First-principles data

Within r²SCAN+D4, SbBrF2 (space group C2, monoclinic) is found to have a net moment of 0.0 μB per atom.